Interstitial Co in alpha-SnO in P4/nmm was studied in r2SCAN+rVV10, where its shortest Co–O separation, defect charge +1 equals 2.00 angstrom.
interstitial O near the interface of SiO2 on Si3N4 (2.4 Å into the amorphous Si3N4 from interface 1, bonded to 2 Si at charge 0, bonded to 2 Si at charge -2) was studied in HSE06 (remark: one site in one model; a metastable level; this method missed its lab check; includes rebonding), where its Franck–Condon (vertical) transition level from charge -1 to -2, above E_v of a-Si3N4 equals 3.73 eV, its relaxation energy after the vertical transition from charge -1 to -2 equals 2.25 eV and its configuration coordinate displacement ΔQ for the -1/-2 transition equals 6.0 amu^½ Å.
the Cl-loss channel forming WOCl⁻ in DEA to gaseous WOCl2 was studied in PBE0-D3(BJ)//ωB97X-D3(BJ) (remark: not checked against measurements; a ground state's spin is unsure), where its reaction threshold energy from thermochemistry at 0 K equals 2.99 eV.
Within LDA, polar orthorhombic HfO2 (space group Pca2_1) with 6.25% of the cations replaced by Al and 3.12% of the anions replaced by F (stress-free, one quasi-random Hf30Al2O62F2 cell, single domain, axis 1 the long one and 3 along the polarization as counted from fluorite) (remark: not checked against measurements) is found to have an elastic stiffness constant C11 of 383 GPa, an elastic stiffness constant C22 of 404 GPa, an elastic stiffness constant C33 of 400 GPa, an elastic stiffness constant C23 of 140 GPa, an elastic stiffness constant C13 of 116 GPa and an elastic stiffness constant C12 of 153 GPa.
Within r2SCAN on r2SCAN+rVV10 geometries, a C atom (bonded to H, O and 2 C) of intact adsorbed AlMe2(OiPr) on amorphous InGaZnO4 with a surface OH density of 6.9 nm⁻² (coverage 0.86 per nm²) (remark: one small patch, and a learned potential made the glass; the surface is metastable, as it has a lower form; a bond of the surface opens) is found to have a ground-state partial charge on C from Bader analysis of 0.48 e, a Bader charge on C in the core-hole state, including the charge of the hole of -0.56 e and an extra electrons in the adsorbate's Bader volumes with the core hole relative to the ground state (overestimate of charge transfer) of 0.13.
Within harmonic transition-state theory on RPBE//rev-vdW-DF2, WF4(ads) → WF3(ads) + F(ads) on the W(110) surface is found to have a 200 °C forward rate constant, log10(k/s⁻¹) of 5.3, a 300 °C forward rate constant, log10(k/s⁻¹) of 6.6, a 400 °C forward rate constant, log10(k/s⁻¹) of 7.5, a base-10 logarithm of the per-site reverse rate constant in s⁻¹ at 300 °C and unit coverages of 4.1 and a base-10 logarithm of the reactive sticking coefficient at 300 °C of 0.0.
the reactant complex of the gas-phase reaction Ru(EtCp)(dmpd) + Si(OH)4 → Ru(OSi(OH)3)(EtCp) + Hdmpd (singlet; second reactant: a molecular model of a silanol, in a model with no Si-H; surface modeled: silica; Hdmpd: 2,4-dimethyl-1,3-pentadiene, dmpd: 2,4-dimethylpentadienyl) was studied in PW6B95-D3(BJ)//ωB97X-D3(BJ) (remark: not checked against measurements), where its enthalpy relative to the separated reactants at 298 K equals -39.6 kJ mol⁻¹.
Within r2SCAN+rVV10, the reaction Si-O + H2 → Si-H + H-O of one molecule with one Si-O bond in OSG (SiCOH) with one methyl group per Si atom (modeled as Si22C22O33H66) (at one 1.63 Å bond picked as typical, with the attacked Si bonded to 3 O and 1 C, and the leaving O to 2 Si at an angle of 133° to the bond, with the molecule beside it, before it reacts) (remark: the glass is a bond-switching model) is found to have an attacked-Si Bader charge of 3.15 e, a net Bader charge on the departing O of -1.64 e, a Bader effective charge of the attacking H atom from the molecule of -0.02 e and a Bader charge on the transferred H atom of 0.02 e.
A Si atom (in C6H15O3Si; bonded to 3 O, and to Si of the surface) of the adsorbed product of the step Si-H* + Si(OEt)4 → Si-Si(OEt)3* + EtOH on silicon (100) surface in the 2×1 reconstruction with one hydrogen atom bonded to each dimer atom (coverage 0.85 per nm²) was studied in r2SCAN on r2SCAN+rVV10 geometries (remark: the product may have lower forms), where its ground-state partial charge on Si from Bader analysis equals 2.48 e, its Bader charge on Si in the core-hole state, including the charge of the hole equals 2.12 e and its extra electrons in the adsorbate's Bader volumes with the core hole relative to the ground state (overestimate of charge transfer) equals 0.86.
Within RPBE, cubic CoSi2 (cobalt disilicide) in Fm-3m (fluorite-type structure, under a constant hydrostatic pressure of 4 GPa, in tension along [100], other stresses relaxed, stress and strain counted from the hydrostatic state) (remark: past the first instability in r2SCAN) is found to have a Cauchy stress at 15% tensile strain of 13.9 GPa, a Cauchy stress at 17.5% tensile strain of 15.7 GPa, a Cauchy stress at 20% tensile strain of 17.9 GPa, a Cauchy stress at 22.5% tensile strain of 20.6 GPa, a Cauchy stress at 25% tensile strain of 23.2 GPa and a Cauchy stress at 27.5% tensile strain of 25.7 GPa.
Within r2SCAN+rVV10, layered hexagonal (held flat) AlN with Zn on 25% of the cation sites and Ta on 12.5% of the cation sites (stress-free, one quasi-random Al30Zn12Ta6N48 cell) is found to have an effective number of nearest neighbors of N of 4.3 and an average bond length of N of 1.976 angstrom.
Within r2SCAN molecular dynamics, one impact of a neutral 35 eV Ar atom on bare Cu(111) slab (incident along the normal, aimed at a point 0.1 Å from the highest Cu atom, on a line that passes 0.10 Å from Cu at the top and 1.36 Å from Cu 2.1 Å below the top, slab at 0 K, depths below the host's highest atom, negative above it) (remark: one trajectory, not a mean) is found to have a distance between the projectile and the closest atom at time 38.2 fs of 2.73 angstrom, a distance between the projectile and the closest atom at time 54.9 fs of 3.06 angstrom, a distance between the projectile and the closest atom at time 69.2 fs of 3.46 angstrom, a distance between the projectile and the closest atom at time 83.9 fs of 3.94 angstrom and a distance between the projectile and the closest atom at time 98.6 fs of 4.46 angstrom.
Zirconium diffusion by exchange with a vacancy in cubic NiAl (nickel monoaluminide) in Pm-3m (on Al's site, paired with a vacancy of Al) was studied in PBEsol on r2SCAN geometries (remark: not checked against measurements; an upper bound; activation energies built on it missed their lab check), where its migration energy for three-dimensional diffusion equals 2.19 eV and its energy of the highest solute–vacancy exchange transition state above the lowest-energy solute–vacancy pair equals 1.14 eV.
Within rev-vdW-DF2//r2SCAN+rVV10, the reaction O-H* + Si2H6 → O-SiH2(SiH3)* + H2 on amorphous SiO2 with a methylated surface, used as a model of SiOCH, having 2.8 Si-CH3 and 1.4 OH per square nanometer (1.45 nm² cell) (remark: not checked against measurements; one patch of a glass that a learned potential made; the slab may have a lower form) is found to have an energy change of reaction from isolated reactants to adsorbed products of -1.05 eV, a ΔE, separated reactants → separated products of -1.00 eV and a product desorption energy of 0.05 eV.
Within ωB97M-V/SMD//B3LYP-D4 with no outer waters, the aqueous conversion of [Ta(H3SiO4)2(OH)3(H2O)] (distorted octahedral, singlet, ligand bound by 2 O, protonated at O ×6) to [TaO(H3SiO4)2(OH)(H2O)2] (octahedral, singlet, ligand bound by 2 O, protonated at O ×6) (balanced by liquid water; ligand, in any protonation state: silicate) (remark: not checked against measurements) is found to have a standard-state Gibbs free energy change (25 °C) of 13.1 kJ mol⁻¹.
Within r2SCAN-D4/SMD//B3LYP-D4 with no outer waters, the aqueous conversion of [MoO(NH3)(OH)3(H2O)] (distorted octahedral, doublet) to [MoO(NH3)(OH)3] (trigonal bipyramidal, doublet) (balanced by liquid water) (remark: not checked against measurements) is found to have a standard-state Gibbs free energy change (25 °C) of -4.3 kJ mol⁻¹.